Calculated properties

Task: estimate the RPA result for ilmenite iron titanium trioxide (structure optimized with r2SCAN+U).
Answer: cohesive energy E$_{coh}$ 5.74 eV/atom